Computed values

1. solid In(C6H14PSe2)3 (C6H14PSe2 has SMILES CC(C)P(=[Se])([Se-])C(C)C), molecular solid, space group: P21/c, formula units per primitive cell: 4, packing: hypothetical, from the Ga analog: PBE0-D4//rev-vdW-DF2 (remark: the same calculation in rev-vdW-DF2 missed its lab check on differences between like compounds) static sublimation energy (no vibrations) 157.8 kJ/mol, sublimation enthalpy at 298 K (estimated as the static energy minus 2RT) 152.8 kJ/mol, D4 dispersion part of the static sublimation energy 193.3 kJ/mol
2. solid Ni(tmeda)(C8H4F3O2S)2 (C8H4F3O2S has SMILES O=C(C=C([O-])C(F)(F)F)c1cccs1), molecular crystal, space group P21/c, Z = 4 in the primitive cell: PBE0-D4//rev-vdW-DF2 (remark: the same calculation in rev-vdW-DF2 missed its lab check on differences between like compounds) static sublimation energy (no vibrations) 145.4 kJ/mol, sublimation enthalpy at 298 K (estimated as the static energy minus 2RT) 140.5 kJ/mol, D4 dispersion part of the static sublimation energy 147.0 kJ/mol